Computed values

* monoclinic Mg3CdO4 [C2/m, monoclinic], lattice fixed to that of Mg3ZnO4: r2SCAN mean distance to the nearest neighbour 2.046 Å, mean distance from the Cd site to its 6 nearest neighbours 2.227 Å
* hexagonal ZrPdP [P-62m, hexagonal]: vdW-DF2 density of states within about 0.2 eV of the Fermi level 0.726 states/eV per atom
* Li2CdIn [F-43m]: HSE06 energy of formation -0.3 eV/atom
* Nb2CSb [P63/mmc], on the lattice of Hf2CSb: LAK density of states within about 0.2 eV of the Fermi level 0.688 states/eV per atom
* orthorhombic In3Al2P2As3 [Imm2, orthorhombic], applied [100]–[001] shear of +4.5%: MACE-MPA-0 (machine-learned potential) lowest optical phonon at the zone centre (negative if imaginary) 50.20 cm⁻¹
* cubic FeWF6 [Fm-3m, cubic]: PBEsol bulk modulus 90 GPa
* Ca4N2ClI [R-3m]: HSE06 volume 21 Å³/atom
* tetragonal Co2NbSi2 [I4/mmm, tetragonal], (100) in-plane biaxial strain of +2.4%: LDA density of states within about 0.2 eV of the Fermi level 0.527 states/eV per atom, energy relative to the unstrained cell 16.47 meV/atom, mean in-plane stress, positive in tension 8.612 GPa
* alpha-cristobalite germania, +3% equibiaxial strain in (110), other strain components zero: HSE06 theoretical smallest direct gap 5.449 eV; vs experimental value: unstrained GeO2 (rutile, P42/mnm): band gap = 4.6 eV
* rhombohedral Mg2HfTiO6 [R3, rhombohedral]: rSCAN energy of mixing from MgTiO3 and MgHfO3 in the R3c structure 12.82 meV/atom
* ScTiV2P2 [I4mm]: PET-OMAD-S (machine-learned potential) shear modulus (Hill average) 72.28 GPa, Young's modulus (Hill average) 187.5 GPa, elastic constant C11 200.4 GPa, elastic constant C12 164.6 GPa, elastic constant C13 87.83 GPa, elastic constant C33 306.2 GPa
* trigonal HfWS2Te2 [P3m1, trigonal]: r2SCAN+rVV10 lowest optical phonon at the zone centre (negative if imaginary) 16.73 cm⁻¹